Computed values

We ran DFT-r2SCAN on the (110) surface of Ca5Ga (space group P4/mmm) (10.6 Å film) and found that its mean nearest-neighbor separation is 3.454 angstrom, its distance between the top and bottom atomic planes of the slab is 8.326 angstrom and its closest atom–atom distance is 3.094 angstrom.
We ran GW (G₀W₀@r2SCAN) on a (101)-oriented surface of PtSe (space group P4_2/m, no. 84) (d_slab = 9.6 Å) and found that its calculated E_gap is 0.8 eV.
We ran DFT-HSE06 on GaAgMg2S4 (space group Fmm2, no. 42) and found that its median photon energy of the optical transitions is 7.851 eV.
When the (100) surface of BaRuP (space group P4/nmm) (8.1 Å film) is calculated with vdW-DF2, the calculated E_gap is 0.0 eV.
We ran EAM (force field) on AlCuPtTi (space group F-43m, no. 216) and found that its elastic stiffness coefficient c11 is 74.41 GPa, its elastic stiffness coefficient c12 is 113.6 GPa and its elastic stiffness coefficient c44 is 48.08 GPa.
We ran HSEsol on a (010)-oriented surface of Al2GaPSb2 (space group Cm, no. 8) (d_slab = 4.2 Å) and found that its calculated minimum direct band gap is 2.229 eV.
When a Cl dopant on a Br site in InBa3Se4Br (space group Fmmm, no. 69) (site fraction 1/4) is calculated with DFT-r2SCAN, the substitutional energy is -0.4 eV.
When a (101)-oriented surface of Cu3ScY2 (space group P4/mmm, no. 123) (d_slab = 15.9 Å) is calculated with DFT-r2SCAN, the near-Fermi-level density of states (DOS, window half-width ≈ 0.2 eV) is 0.691 states/eV per atom.